DFT results

r2SCAN+SOC predicts that a neutral Rh vacancy in Sc2RhZn (Fm-3m) (32-atom cell) has a mean density of states in a window of roughly ±0.4 eV centred on E_F of 0.598 states/eV per atom.